We ran HSE06 on a nearest-neighbor $\mathrm{Zn_{Si}}$–$\mathrm{C_{Si}}$ pair in Si (net spin 1 μB at charge -1 and 0 μB at charge -2) and found that its charge-state transition level (2-/-) referenced to the VBM is 0.67 eV and its charge-state transition level (2-/-) under the CBM is 0.47 eV.
We ran r2SCAN+rVV10 on rev-vdW-DF2 geometries on an ordered monolayer of the alkyne C8H6 (R-C≡CH → RCC* + ½ H2, R = phenyl) on pristine W(110) (3.54 molecules per nm², 1 per cell) (remark: not checked against measurements) and found that its grafting energy per molecule from the vapour onto the ungrafted surface (favourable when negative) is -4.46 eV and its substrate workfunction (WF) before SAM deposition is 5.01 eV.
When the gas-phase reaction PH2(vinyl) → PH2 + vinyl is calculated with a collision-limit estimate on ωB97M-V//PBE0-D3(BJ) (remark: not checked against measurements), the maximum possible log10 k∞ at 200 °C, k∞ in s⁻¹ is -19.2, the maximum possible log10 k∞ at 300 °C, k∞ in s⁻¹ is -12.6 and the maximum possible log10 k∞ at 400 °C, k∞ in s⁻¹ is -8.0.
We ran RPBE on r2SCAN+rVV10 geometries on Li adatom on freestanding pristine 1H-WSe$_2$ monolayer, biaxially stretched by 4% (remark: not checked against measurements) and found that its ΔE‡ for passage through the sheet, relative to the landing site is 2.46 eV.
We ran PBEsol + Boltzmann transport with a constant mean free path on RuHfP in P-62m (r2SCAN structure) (remark: not checked against measurements) and found that its three-axis average of the transverse orbital MR at a field-mean free path product of 100 T nm is 2.7 %, its three-axis average of the transverse orbital MR at a field-mean free path product of 1000 T nm is 63 %, its relative resistivity change from orbital motion in a longitudinal magnetic field, averaged over three axes at Bℓ = 100 T nm is 1.2 % and its relative resistivity change from orbital motion in a longitudinal magnetic field, averaged over three axes at Bℓ = 1000 T nm is 25 %.
When an O atom (of a hydroxyl; neighbours Ga at 1.94 Å (which has 4 O), In at 2.23 Å (6 O), In at 2.36 Å (6 O); H at 0.984 Å; 0.98 Å from the defect) at interstitial H (charge -1; as a hydroxyl; nearest metals Ga at 2.6 Å, In at 2.6 Å, Ga at 2.6 Å, In at 2.7 Å and Ga at 3.1 Å) in amorphous In-Ga-Zn oxide (In:Ga:Zn = 2:2:1) is calculated with HSE06 on r2SCAN geometries (remark: such values missed their lab check; a learned potential made the glass; it may ionize in a larger cell; metals trap two of the electrons, and in HSE06 such forms are almost never as stable as charge +1), the ¹⁷O quadrupolar coupling constant C_Q is -5.22 MHz and the asymmetry parameter η of the electric field gradient tensor is 0.38.
When the reaction Mo(C6H6)2 → Mo(C6H6)* + C6H6 on methylated amorphous SiO2 (a model of SiOCH), with 2.8 Si-CH3 and 1.4 OH per nm² (1.45 nm² cell) is calculated with rev-vdW-DF2//r2SCAN+rVV10 (remark: not checked against measurements; a structure isn't fully relaxed; one patch of a glass that a learned potential made; the slab may have a lower form), the overall energy change of reaction from isolated reactants to isolated products is 2.23 eV.
When a 3-layer stack of WSe2 in AbA BcB AbA stacking (sites lettered from the bottom, anions in capitals, doped by two symmetric gates, carriers at 300 K, atoms held fixed) is calculated with LDA (remark: not checked against measurements), the carrier fraction in layer 1 (counted from the bottom) at 0.3×10¹³ cm⁻² hole doping is 0.20, the carrier fraction in layer 2 (counted from the bottom) at 0.3×10¹³ cm⁻² hole doping is 0.61, the carrier fraction in layer 3 (counted from the bottom) at 0.3×10¹³ cm⁻² hole doping is 0.20, the fraction of the added charge held by layer 1 from the bottom with the stack doped to 0.3×10¹³ electrons per cm² is 0.30, the fraction of the added charge held by layer 2 from the bottom with the stack doped to 0.3×10¹³ electrons per cm² is 0.40 and the fraction of the added charge held by layer 3 from the bottom with the stack doped to 0.3×10¹³ electrons per cm² is 0.30.